## monoclinic HfO$_2$ [P2$_1$/c], substitutional Nb on the Hf site adjacent to substitutional Si on the Hf site, C1-symmetric defect with net charge +1
HSE06 at r²SCAN's lattice results
⟨d(Si–O)⟩ over 3 O neighbors of the defect Si: 1.660 Å